Simulation summary

formula & symmetry & case & theory & remark & result \\
\hline
AuCoBa2N2 & #47 & - & DFT-HSE06 & - & magnetic moment 0.00 μ_B/atom \\
Mn3Ta5 & #123 & - & DFT-PBEsol & - & atomic volume 14.9 A^3/atom \\
Sn3SeTe2 & I4/mmm & on the lattice of Ge3SeTe2 & DFT-r2SCAN & - & R at 589 nm 73.36 %; RI at 589 nm 3.348; k at 589 nm 5.601; RI at 193 nm 1.215; k at 193 nm 2.007 \\
Sn3SSe3Te2 & #156 & P3m1 order with 25% unlike pairs & r2SCAN+D3(BJ) & - & calculated energy gap 0.00 eV \\
Ga2Mn & #123 & - & WC & - & DOS near EF (about ±0.2 eV) 0.461 states/eV per atom; ⟨vF⟩ 4.254 10⁵ m/s; spin polarisation in the vicinity of the Fermi level -5.90 %; maximum local spin moment 1.646 μ_B \\
Ga2Ru3Mo3 & #160 & +1% biaxial strain in the (0001) plane & DFT-PBEsol & - & atomic volume 14.4 A^3/atom \\
Pb6Ba & #63 & - & vdW-DF2 & - & DOS near EF (about ±0.4 eV) 0.494 states/eV per atom \\
Pd9Mn2Zr & #123 & +1.2% uniaxial strain along [100] & PET-OMat-S (machine-learned potential) & - & atomic volume 15.6 A^3/atom \\
AlGa3N4 & #156 & -1.6% uniaxial strain along [0001] & GLLB-SC & - & directionally averaged hole effective mass (harmonic mean) 0.621 m₀ \\
Fe5Nb4Sc & #123 & +1.2% uniaxial strain along [100] & vdW-DF2 & - & DOS near EF (about ±0.2 eV) 0.861 states/eV per atom; spin polarisation in the vicinity of the Fermi level 59.65 %; maximum local spin moment 1.090 μ_B \\
Ir6MnTa & #123 & spins 120° spiral & DFT-PBEsol & - & magnetic moment 0.00 μ_B/atom \\
rubidium lead trichloride (RbPbCl3) & #167 & - & r2SCAN+SOC & - & ΔEf -1.67 eV atom⁻¹ \\
VAuO3 & #148 & - & SCAN & - & directionally averaged hole effective mass (harmonic mean) 1.614 m₀ \\
C14H8CuAs6O2 & #2 & at 3 GPa & rVV10 & - & DOS near EF (about ±0.4 eV) 0.100 states/eV per atom \\
Ni3PdB2 & #42 & +2% uniaxial strain along [100] & DFT-HSE06 & - & DOS near EF (about ±0.2 eV) 0.343 states/eV per atom \\
NbTaO5 & #8 & +4.5% shear strain between [001] and [010] & DFT-HSE06 & - & calculated energy gap 4.37 eV \\
NiCrF6 & #148 & -3% biaxial strain in the (0001) plane, other dimensions held & DFT-HSE06 & - & calculated minimum direct band gap 2.752 eV; maximum local spin moment 1.810 μ_B; total energy per atom referenced to zero strain 4.150 meV per atom; ⟨σ∥⟩ (tension positive) -1.945 GPa \\
L10 manganese aluminum & - & - & r2SCAN+SOC & - & magnetic moment 1.35 μ_B/atom \\
Al2In2PSb3 & #160 & - & PET-OMAD-S (machine-learned potential) & without LO-TO splitting & highest-frequency Γ mode without LO–TO splitting 410 1/cm \\
Ga4CuPd3La2 & #115 & - & PET-OMAD-S (machine-learned potential) & doubtful: it relaxed to a cell whose proportions differ from the given one's by over 8%; without LO-TO splitting & highest-frequency Γ mode without LO–TO splitting 215 1/cm \\
Au3RhKC6N6 & #149 & - & DFT-PBEsol & - & atomic volume 17.4 A^3/atom \\
Co4Ru & #87 & - & DFT-PBEsol & - & maximum local spin moment 0.910 μ_B \\
In2PdMg5 & #139 & -1% biaxial strain in the (001) plane & DFT-HSE06 & doubtful & DOS near EF (about ±0.2 eV) 0.368 states/eV per atom \\
IrSbTe & #31 & on the lattice of IrAsTe & MACE-MPA-0 (machine-learned potential) & - & VRH shear modulus G 75.52 GPa; Young's modulus (Voigt–Reuss–Hill average) 202.4 GPa; Poisson's ratio (Hill) 0.340; speed of sound (longitudinal, polycrystalline) 5.186 km/s; vt (polycrystal) 2.551 km/s; θD from the mean sound velocity 308.8 K \\